{"compound": "CdSnSSe", "space_group": "P-6m2", "method": "rev-vdW-DF2", "K0 [GPa]": 58}
{"compound": "Li2SSc2Se4Zn", "space_group": "Cm", "method": "PET-OMat-S+D3(BJ) (machine-learned potential)", "K0 [GPa]": 41}
{"compound": "BCu2GaS4", "space_group": "I-4", "method": "LC-ωPBE", "K0 [GPa]": 111}
{"compound": "HfIr2La", "space_group": "P4/mmm", "method": "SG4", "K0 [GPa]": 156}
{"compound": "NbNi5", "space_group": "Cmmm", "method": "MACE-MPA-0 (machine-learned potential)", "K0 [GPa]": 211}
{"compound": "AlIn3P2Sb2", "space_group": "P3m1", "method": "HISS", "K0 [GPa]": 62}
{"compound": "MgSe2Zn", "space_group": "Pmc21", "method": "PBEsol", "K0 [GPa]": 55}
{"compound": "AsBBaPt2", "space_group": "I4mm", "method": "PET-OMat-S (machine-learned potential)", "K0 [GPa]": 74}
{"compound": "AgCuS4TiZn", "space_group": "I-4", "method": "PET-OMAD-S (machine-learned potential)", "K0 [GPa]": 78}
{"compound": "Al6CuGeLa2", "space_group": "P4mm", "method": "PBEsol", "K0 [GPa]": 81}
{"compound": "ZnGa2SnN4", "space_group": "I-4", "method": "PBEsol", "K0 [GPa]": 169}
{"compound": "Mg2In2IBr3Cl2", "space_group": "Fmmm", "method": "MACE-MPA-0 (machine-learned potential)", "K0 [GPa]": 30}
{"compound": "B4Nb2Ti", "space_group": "Immm", "method": "PBEsol", "K0 [GPa]": 274}
{"compound": "CoCuNiTa", "space_group": "Pmmm", "method": "PBEsol", "K0 [GPa]": 230}
{"compound": "BeMgP4Si2", "space_group": "I-4", "method": "PBEsol", "K0 [GPa]": 86}
{"compound": "alpha-PbO2-type CaCl2", "method": "r2SCAN", "K0 [GPa]": 32}
{"compound": "Ga2MnNi3", "space_group": "P-3m1", "method": "PBEsol", "K0 [GPa]": 177}
{"compound": "IrNbP", "space_group": "P-62m", "method": "PET-MAD-S 1.6 (machine-learned potential)", "K0 [GPa]": 246}
{"compound": "AgBi4Ni", "space_group": "P4/mmm", "method": "MACE-MPA-0 (machine-learned potential)", "K0 [GPa]": 55}
{"compound": "Al4Ru5Ta", "space_group": "P4/mmm", "method": "PET-OMat-S (machine-learned potential)", "K0 [GPa]": 203}
{"compound": "Rb2CsTeH", "space_group": "P4/mmm", "method": "PBEsol", "K0 [GPa]": 14}
{"compound": "Al3LaPt2", "space_group": "P6/mmm", "method": "PBEsol", "K0 [GPa]": 130}
{"compound": "Ir2MgTa", "space_group": "I4/mmm", "method": "PBEsol", "K0 [GPa]": 241}
{"compound": "AlGeMo6", "space_group": "Pm-3", "method": "PBEsol", "K0 [GPa]": 250}